First-principles data

According to PBEsol, MnCo4Ga3 [R-3m] (-3.6% biaxial strain in the (0001) plane, other dimensions held) has a lowest zone-center optical phonon frequency (negative if imaginary) of 154.8 1/cm.

At the r2SCAN level, MoAu5 [Cmmm] (remark: not the ground state) shows a lowest zone-center optical phonon frequency (negative if imaginary) of 59.40 1/cm.

According to PBEsol, La2AgIn3 [P3m1] (at 1.5 GPa) has a lowest zone-center optical phonon frequency (negative if imaginary) of 79.38 1/cm.

According to PET-OMAD-S (machine-learned potential), Pb3SnS4 [R-3m] (on the lattice of Pb3SnSe4) has a lowest zone-center optical phonon frequency (negative if imaginary) of -76.67 1/cm.

At the PBEsol level, TaV2N3 [P4/mmm] shows a lowest zone-center optical phonon frequency (negative if imaginary) of 21.91 1/cm.

At the r2SCAN level, Cs2MoOBr5 [I4mm] (biaxially strained by -3% in the (001) plane) shows a lowest zone-center optical phonon frequency (negative if imaginary) of 16.99 1/cm.

At the r2SCAN level, WInO4 [P2_1/c] (-3.6% uniaxial deformation along [100]) shows a lowest zone-center optical phonon frequency (negative if imaginary) of 87.75 1/cm.

At the PET-MAD-S 1.6 (machine-learned potential) level, LiAgAl2Te4 [I-4] shows a lowest zone-center optical phonon frequency (negative if imaginary) of 42.36 1/cm.

According to r2SCAN, V3Cr2W7 [Immm] (biaxially strained by +1.2% in the (100) plane) has a lowest zone-center optical phonon frequency (negative if imaginary) of 118.5 1/cm.

At the r2SCAN level, ScZr4Al [Cmmm] shows a lowest zone-center optical phonon frequency (negative if imaginary) of 91.64 1/cm.

At the LDA level, CuSnP2 [I-42d] shows a lowest zone-center optical phonon frequency (negative if imaginary) of 88.94 1/cm.

At the PBEsol level, Hf10PbSi [C2/m] shows a lowest zone-center optical phonon frequency (negative if imaginary) of 38.44 1/cm.

According to PBEsol, Mg2MnHgTe4 [P3m1] (remark: not the ground state) has a lowest zone-center optical phonon frequency (negative if imaginary) of 20.51 1/cm.

At the PBEsol level, SrMgLa2 [Fm-3m] shows a lowest zone-center optical phonon frequency (negative if imaginary) of 88.83 1/cm, an electron-phonon interaction constant lambda of 0.822 and a mean free path of electrons at 300 K of 1.731 nm.

At the LDA level, MgWS4 [P2/c] (-4.5% biaxial strain in the (100) plane) shows a lowest zone-center optical phonon frequency (negative if imaginary) of -28.84 1/cm.

According to HSE06, PtAl7 [P2/m] has a lowest zone-center optical phonon frequency (negative if imaginary) of 65.84 1/cm.